[GGA-PBEsol] MgPt2Al2 (P-3m1), wavelength: 633, thickness: 10: volume-normalized absorption cross-section of a small spherical particle in water, averaged over λ = 400–700 nm = 18.7 μm² per μm³, volume-normalized absorption cross-section of a small spherical particle in water, averaged over λ = 700–1350 nm = 7.0 μm² per μm³, avg. imaginary dielectric constant from band-to-band transitions (800–2500 nm) = 14.6